DFT results

Crystal & Space group & System & Theory & Remark & Result \\
\hline
BaAu2 & I41/amd & (110) surface, 9.4 Å film & HSE06 & doubtful: it includes the strain energy of another functional's geometry & surface energy per unit area 0.45 J m-2 \\
tetragonal Mn4Co3Ni (110) surface & P4/mmm, tetragonal & 4.0 Å film & PBEsol+SOC & - & DOS near EF (about ±0.2 eV) 1.287 states/eV per atom; maximum spin magnetic moment on a single atom 3.816 Bohr magnetons; maximum absolute site-resolved orbital moment m_orb 0.107 Bohr magnetons \\
tetragonal Ti2TaNbC4 (110) surface & P4mm, tetragonal & 8.8 Å film & MACE-MPA-0 (machine-learned potential) & - & surface energy per unit area 1.97 J m-2 \\
triclinic Ba2Sr4Te5S & P-1, triclinic & - & r2SCAN & - & heat of formation -2.10 eV per atom \\